Calculated properties

Q: What does DFT (r2SCAN) give for Cd8S6TeSe [Pm] (remark: without LO-TO splitting)?
A: The highest Γ-point phonon frequency is 286 cm⁻¹.